DFT results

| formula | space group | system | theory | remark | result |
|---|---|---|---|---|---|
| monoclinic zirconium(IV) oxide | - | substitutional Tc impurity at the Zr site (TcZr), total magnetic moment 1 μB for q = +2 and 2 μB for q = +1 | DFT-r2SCAN | the host also self-traps holes; such energies were too low in their lab check | vertical excitation energy from the VBM to the defect level, initial charge state +2 1.61 eV |
| wurtzite ZnO | P63mc | Re on Zn's site, net spin 2 μB at charge +3 and 3 μB at charge +2 | DFT-r2SCAN | such energies were too low in their lab check | E_opt (vertical), electron photoionization to the conduction band from charge +2 1.22 eV |
| m-hafnium(IV) oxide | - | Fe interstitial (Fe(i)), total magnetic moment 3 μB for q = +1 and 2 μB for q = 0 | DD-r2SCAN | such values missed their lab check | E_opt (vertical), electron photoionization to the conduction band from charge 0 2.44 eV |
| sapphire (aluminum(III) oxide) | - | substitutional W impurity at the Al site (WAl), total magnetic moment 2 μB for q = -1 and 1 μB for q = -2 | DFT-HSE06 | one charge is never the lowest (negative U); a lower state was found; such energies were too low in their lab check | E_opt (vertical), electron photoionization to the conduction band from charge -2 2.64 eV; vertical luminescence energy for valence-band hole capture, initial defect charge -2 5.47 eV |